Computed values

Cu1 Ga3 Pr2 (space group P6/mmm)
functional: DFT-r2SCAN
shear modulus: 43 GPa
Young's modulus: 107 GPa